Computed values

formula; symmetry; functional; magnetic moment per atom [μB/atom]
In7AlSb8; F-43m; r2SCAN+rVV10; 0.00